Simulation summary

Q: What does r²SCAN with spin–orbit coupling + Boltzmann transport with a constant relaxation time give for Fe2P-type Pd₂Ge (r2SCAN structure) (remark: the same calculation in r2SCAN missed its lab check on Hall coefficients for a constant mean free path; the mean Hall coefficient's sign depends on the scattering that is assumed)?
A: The ordinary low-field Hall coefficient R_H for B ∥ a at 295 K (negative for electrons) is 2.15 ×10⁻¹⁰ m³/C, the ordinary weak-field Hall coefficient at 295 K with the field along the c axis (negative for electron-like carriers) is -5.20 ×10⁻¹⁰ m³/C and the directional mean of the ordinary Hall coefficient for ω_cτ ≪ 1 at 295 K (R_H < 0 for electrons) is -0.300 ×10⁻¹⁰ m³/C.

Task: estimate the r2SCAN result for Mg4Ir7As6 in Im-3m (r2SCAN structure).
Answer: ballistic conductance per unit area across the (001) plane 0.270 ×10¹⁵ S/m², ballistic conductance per unit area across the (110) plane 0.290 ×10¹⁵ S/m² and ballistic conductance per unit area across the (111) plane 0.301 ×10¹⁵ S/m²

Q: What does scalar-relativistic r²SCAN give for a two-atom system of uncharged B and Sb in free space (lowest electronic state found, spin-unrestricted) (remark: spin-contaminated, so the true ground state's may differ)?
A: The net number of unpaired spins at a separation of 0.125 Å is 0.00.

Task: estimate the r²SCAN+rVV10 result for the band of the Si-H stretch of SiH bonded to three Si (8 modes per cell) on Si(100)-(2×1), with one H on each dimer atom (1.2 nm² cell).
Answer: position of the band's lowest-lying mode in the harmonic approximation 2152 cm-1, ν̃_harm of the band's highest-wavenumber component 2167 cm-1, harmonic vibrational frequency for an electric field normal to the surface 2167 cm-1 and ω_harm (E ∥ surface) 2154 cm-1